Calculated properties

Bi_Ti substitutional defect in amorphous Ti<sub>35</sub>Al<sub>15</sub>N<sub>50</sub>, site-averaged by DFT-r2SCAN (remark: not checked against measurements; a learned potential made the glass; some hops don't start from their lowest state; some hops differ from the host atom's; only 1 site gave a value; sites were chosen for an easy hop of the host's atom) → E<sub>b</sub>(solute–V_Ti), neighbouring pair, positive for attraction 0.56 eV, ΔE<sub>a</sub> vs Ti self-diffusion, vacancy hop (barrier difference − binding) -1.11 eV